Calculated properties

## single Ru adatom on Ta(110) with Pt in a quarter of its top layer
transition-state theory on RPBE with r2SCAN+rVV10's prefactor results
remark: not checked against measurements; the added element's arrangement is assumed; the prefactor is assumed, and may be tenfold off
kex per path, adatom ↔ surface atom (T = 25 °C): 0.043 s⁻¹
kex per path, adatom ↔ surface atom (T = 100 °C): 25 s⁻¹
kex per path, adatom ↔ surface atom (T = 250 °C): 35000 s⁻¹
kex per path, adatom ↔ surface atom (T = 400 °C): 1.9e+06 s⁻¹

## single Ru adatom on Cu(100) with Ge in a quarter of its top layer
transition-state theory on RPBE with r2SCAN+rVV10's prefactor results
remark: not checked against measurements; the adatom is metastable, as it's lower once it enters or rearranges the surface; functionals disagree on its spin; the added element's arrangement is assumed; the prefactor is assumed, and may be tenfold off; only a scale, as the barrier is under 3 kT
kex per path, adatom ↔ surface atom (T = 400 °C): 3.4e+11 s⁻¹

## single W adatom on Mo(110) with Ni in a quarter of its top layer
transition-state theory on r2SCAN+rVV10 results
remark: not checked against measurements; the added element's arrangement is assumed; the prefactor is assumed, and may be tenfold off
kex per path, adatom ↔ surface atom (T = 25 °C): 8.3e-08 s⁻¹
kex per path, adatom ↔ surface atom (T = 100 °C): 0.00068 s⁻¹
kex per path, adatom ↔ surface atom (T = 250 °C): 20 s⁻¹
kex per path, adatom ↔ surface atom (T = 400 °C): 5900 s⁻¹

## single Mo adatom on one layer of pseudomorphic Au on W(110)
transition-state theory on r2SCAN+rVV10 results
remark: not checked against measurements; the added element's arrangement is assumed; the prefactor is assumed, and may be tenfold off
kex per path, adatom ↔ surface atom (T = 25 °C): 160 s⁻¹
kex per path, adatom ↔ surface atom (T = 100 °C): 18000 s⁻¹
kex per path, adatom ↔ surface atom (T = 250 °C): 3.6e+06 s⁻¹
kex per path, adatom ↔ surface atom (T = 400 °C): 6.9e+07 s⁻¹

## a single Cu adatom on Ir(110)
transition-state theory on r2SCAN+rVV10 with PBEsol's prefactor results
remark: this method missed its lab check on barriers; the program warned about an electronic state; the slab's magnetism may be an artefact; the prefactor is assumed, and may be tenfold off
kex per path, adatom ↔ surface atom (T = 25 °C): 2e-10 s⁻¹
kex per path, adatom ↔ surface atom (T = 100 °C): 5.7e-06 s⁻¹
kex per path, adatom ↔ surface atom (T = 250 °C): 0.68 s⁻¹
kex per path, adatom ↔ surface atom (T = 400 °C): 440 s⁻¹

## single Cu adatom on Co(0001) with Pb in a quarter of its top layer
transition-state theory on RPBE results
remark: not checked against measurements; the added element's arrangement is assumed; the prefactor is assumed, and may be tenfold off
kex per path, adatom ↔ surface atom (T = 25 °C): 0.0024 s⁻¹
kex per path, adatom ↔ surface atom (T = 100 °C): 2.4 s⁻¹
kex per path, adatom ↔ surface atom (T = 250 °C): 6500 s⁻¹
kex per path, adatom ↔ surface atom (T = 400 °C): 510000 s⁻¹

## a single W adatom on Ru(0001) with Si in a quarter of its top layer
transition-state theory on r2SCAN+rVV10 with PBEsol's prefactor results
remark: not checked against measurements; the slab's magnetism may be an artefact; the added element's arrangement is assumed; the prefactor is assumed, and may be tenfold off
kex per path, adatom ↔ surface atom (T = 25 °C): 4.9 s⁻¹
kex per path, adatom ↔ surface atom (T = 100 °C): 1100 s⁻¹
kex per path, adatom ↔ surface atom (T = 250 °C): 520000 s⁻¹
kex per path, adatom ↔ surface atom (T = 400 °C): 1.6e+07 s⁻¹

## a single Ni adatom on Al(111)
transition-state theory on r2SCAN+rVV10 results
remark: this method missed its lab check on barriers; the prefactor is assumed, and may be tenfold off
kex per path, adatom ↔ surface atom (T = 25 °C): 4.1e+06 s⁻¹
kex per path, adatom ↔ surface atom (T = 100 °C): 6.2e+07 s⁻¹
kex per path, adatom ↔ surface atom (T = 250 °C): 1.4e+09 s⁻¹
kex per path, adatom ↔ surface atom (T = 400 °C): 7.6e+09 s⁻¹